Calculated properties

| Crystal | Symmetry | Case | Functional | Remark | Result |
|---|---|---|---|---|---|
| tetragonal SnZn2O4 | P4122, tetragonal | point defect Ti_Zn, Wyckoff 4a site, 6-fold coordinated by O, mean neighbour distance 2.13 Å | DD-RSH-CAM | less sure for a partly filled d or f shell; the host's gap may be too wide; this method missed its lab check | E(+2/+1) - E_VBM 3.57 eV; E_CBM - E(+2/+1) 1.21 eV |
| gallium(III) phosphide (GaP) | - | substitutional Tc on the Ga site, energetically preferred configuration in each charge state | DD-r²SCAN | not checked against measurements | acceptor ionization energy (0/−1) 1.78 eV; dε(0/-1)/dP, referenced to the VBM 1 meV/GPa; d(E_C − E_T)/dp, 0/-1 level -19 meV/GPa |